Calculated properties

When the reaction O-[C10H23Si]* + MoO2Cl2 → O-MoOCl2(O[C10H23Si])* at a full inhibitor layer of (dimethylamino)dimethyl(octyl)silane (bound by SiMe2(nOct)(NMe2) + H* → SiC10H23* + C2H7N; 2.7 per nm²), less one molecule per cell, on amorphous Al2O3 film surface with an areal OH density of 7.2/nm² (1.11 nm² cell, gas at 10 Pa) is calculated with transition-state theory on HSE06-D3(BJ)//r2SCAN+rVV10 (remark: not checked against measurements; one patch of a glass that a learned potential made; the slab has a lower form; with estimated vibrations), the log10 of the rate constant from the adsorbed state in s⁻¹ at 400 °C is 3.0. We ran transition-state theory on rev-vdW-DF2//r2SCAN+rVV10 on the reaction C2H5O* → C2H5* + O* at a full inhibitor layer of ethanol (bound by EtOH → C2H5O* + ½ H2; 5.9 per nm²) on clean molybdenum (110) surface (1.54 nm² cell) (remark: r2SCAN+rVV10 missed its lab check on layers' densities and losses; the reference surface relaxed to a lower form; the top and products are at different molecules of the layer; with estimated vibrations) and found that its forward Arrhenius activation energy at 250 °C is 0.77 eV, its log10(k_f/s⁻¹) at 250 °C is 6.1 and its base-10 logarithm of the per-site forward rate in s⁻¹ at 250 °C, assuming no reverse reaction is 6.1. When the reaction N-H* + Hf(NMe2)4 → N-Hf(NMe2)3* + HNMe2 (Hf(NMe2)4 = tetrakis(dimethylamido)hafnium) at a full inhibitor layer of (3-aminopropyl)triethoxysilane (bound by APTES → SiC9H22NO3* + H*; 1.7 per nm²) on amorphous Si3N4 with surface densities of 4.3 NH2 and 4.3 NH per nm² (1.16 nm² cell, gas at 10 Pa) is calculated with transition-state theory on r2SCAN+rVV10 (remark: not checked against measurements; an unconfirmed saddle; its edge-sharing tetrahedra may be unusually reactive; one patch of a glass that a learned potential made; the reference layer relaxed to a lower form; the separated products may be too high; the slab has a lower form; with estimated vibrations), the log10 of the net rate per site in s⁻¹ at 150 °C, ignoring competing reactions is -7.5, the log10 of the net rate per site in s⁻¹ at 250 °C, ignoring competing reactions is -7.5 and the log10 of the net rate per site in s⁻¹ at 350 °C, ignoring competing reactions is -7.6. When bis(ethylcyclopentadienyl)ruthenium adsorbed on a full inhibitor layer of aniline (bound by aniline + OH* → C6H6N* + H2O; 4.6 per nm²), less one molecule per cell, on hydroxylated m-HfO2(-111) (2.3 terminal OH/nm², 2.3 bridging OH/nm²) (1.31 nm² cell, gas at 10 Pa) is calculated with transition-state theory on HSE06-D3(BJ)//r2SCAN+rVV10 (remark: not checked against measurements; with estimated vibrations), the log10 θ_mol,eq (fractional, non-reactive) at 250 °C is -7.1.